DFT results

According to r²SCAN ΔSCF on r²SCAN+rVV10 geometries, an O atom (in a molecule with no bond to the surface; bonded to C; accepting an H bond from O) of intact adsorbed butanal on α-cristobalite SiO2(101) surface with 2.4 OSi(CH3)3 and 2.4 OH groups per nm² (at a coverage of 0.61/nm²) (remark: its lab check passed, but had no case like this; one of several forms of this termination; at best metastable, as a reacted form is lower; less sure, as electrons probably drifted into a level that the hole pulls down) has a core-level O 1s binding energy (from the vacuum level of the adsorbate-free surface, calibrated to one measured line) of 537.48 eV, a core-level O 1s binding-energy shift (relative to the substrate's own line) of 0.21 eV and a final-state (screening) part of the O 1s shift (relative to the substrate's own line) of -0.23 eV.